Computed values

According to r2SCAN meta-GGA, a Ga atom (bonded to 5 O; 2.18 Å from the defect) at an O vacancy holding two H (charge +2; as one H on metal and a hydroxyl; the missing O was bonded to 3 Ga; nearest metals Ga at 1.8 Å, Ga at 1.9 Å, Ga at 2.2 Å, Ga at 2.8 Å and Ga at 2.9 Å) in amorphous Ga2O3 (remark: such values missed their lab check; a learned potential made the glass; the sign means little, as η is near 1) has a ⁷¹Ga quadrupole coupling C_Q (eQV_zz/h) of -10.2 MHz and a quadrupolar asymmetry of 0.90.
According to LAK on r2SCAN geometries, a Ga atom (bonded to 4 O; 2.74 Å from the defect) at an O vacancy (charge +2; the missing O was bonded to 2 In and 1 Ga; nearest metals In at 1.9 Å, In at 2.5 Å, Ga at 2.7 Å, Ga at 3.4 Å and In at 3.8 Å) in a-InGaZnO4 (low density, 4.75 g/cc) (remark: such values missed their lab check; a learned potential made the glass) has a ⁷¹Ga quadrupole coupling C_Q (eQV_zz/h) of -24.2 MHz.
According to LAK on r2SCAN geometries, a Ga atom (bonded to 4 O at 1.82 to 1.86 Å) (the highest in coupling of 3 such) in amorphous In-Ga-Zn oxide (In:Ga:Zn = 1:3:2) (defect-free, quenched sample 7) (remark: such values missed their lab check; a learned potential made the glass) has a ⁷¹Ga quadrupole coupling C_Q (eQV_zz/h) of 11.1 MHz.
At the HSE06 on r2SCAN geometries level, a Ga atom (bonded to 4 O; 3.28 Å from the defect) at an O vacancy holding two H (charge +2; as one H on metal and a hydroxyl; the missing O was bonded to 3 In; nearest metals In at 1.8 Å, In at 2.3 Å, In at 2.3 Å, In at 3.2 Å and In at 3.6 Å) in amorphous oxide with a metal composition of In:Ga:Zn = 10:1:1 (remark: such values missed their lab check; a learned potential made the glass) shows a ⁷¹Ga quadrupole coupling C_Q (eQV_zz/h) of -10.0 MHz.
According to HSE06 on r2SCAN geometries, a Ga atom (neighbours O at 1.81, 1.83 and 1.92 Å; H at 1.58 Å; nearest metal Zn at 2.78 Å; 1.58 Å from the defect) at an O vacancy holding two H (charge +2; as one H on metal and a hydroxyl; the missing O was bonded to 1 In, 2 Ga and 1 Zn; nearest metals Ga at 1.7 Å, Ga at 2.2 Å, In at 2.4 Å, Zn at 2.5 Å and Zn at 3.6 Å) in amorphous In-Ga-Zn oxide (In:Ga:Zn = 1:2:1) (remark: such values missed their lab check; a learned potential made the glass) has a ⁷¹Ga quadrupole coupling C_Q (eQV_zz/h) of 23.8 MHz and a quadrupolar asymmetry of 0.49.
According to LAK on r2SCAN geometries, a Ga atom (bonded to 4 O at 1.79 to 1.88 Å) in amorphous oxide with a metal composition of In:Ga:Zn = 1:3:6 (defect-free, quenched sample 2) (remark: such values missed their lab check; a learned potential made the glass; the sign means little, as η is near 1) has a ⁷¹Ga quadrupole coupling C_Q (eQV_zz/h) of -13.4 MHz.
According to HSE06 on r2SCAN geometries, a Ga atom (bonded to 4 O; 2.91 Å from the defect) at interstitial H (charge +1; as a hydroxyl; nearest metals In at 2.5 Å, In at 2.6 Å, Zn at 2.7 Å, In at 2.8 Å and Zn at 2.8 Å) in amorphous oxide with a metal composition of In:Ga:Zn = 1:1:2 (remark: such values missed their lab check; a learned potential made the glass; the sign means little, as η is near 1) has a ⁷¹Ga quadrupole coupling C_Q (eQV_zz/h) of 14.0 MHz.
According to r2SCAN meta-GGA, a Ga atom (bonded to 5 O; 3.64 Å from the defect) at interstitial H (charge -1; as a hydroxyl; nearest metals Zn at 2.5 Å, In at 2.7 Å, In at 2.7 Å, In at 2.9 Å and Ga at 3.1 Å) in amorphous In-Ga-Zn oxide (In:Ga:Zn = 4:2:3) (remark: such values missed their lab check; a learned potential made the glass; it may ionize in a larger cell; metals trap two of the electrons, and in HSE06 such forms are almost never as stable as charge +1; the sign means little, as η is near 1) has a ⁷¹Ga quadrupole coupling C_Q (eQV_zz/h) of -11.5 MHz and a quadrupolar asymmetry of 0.94.